First-principles data

## MgHg2Te3 (Imm2)
r2SCAN with spin-orbit coupling results
coefficient of the k-linear term in the conduction-band-edge spin splitting calculated with r2SCAN: 0.29 eV Å
Rashba character of the spin texture around the conduction band minimum in r²SCAN: 100 %
proportion of conduction band edge spin polarization along one axis, r2SCAN meta-GGA: 55 %
overall weight of one spin axis in the CB-edge spin texture with the r2SCAN meta-GGA: 55 %
valley splitting Δ_v of the valence band edge at the r²SCAN level: 0.000 meV